Simulation summary

Task: estimate the HSE06 result for Os at the Ti position (Os_Ti) in rutile (titanium(IV) oxide) (charge +1, spin 3/2, about D2h symmetry, nucleus: Os with 6 O at 1.94 to 1.96 Å, part of the defect and with the most spin) (remark: transition-metal guests' couplings missed their lab check; the orbital term is left out, and may be large; the isotropic part lacks core polarization; in a test radical the isotropic part was over 25% off the all-electron value).
Answer: ¹⁸⁹Os hyperfine anisotropy (A∥ − A_iso)/2 -1.60 MHz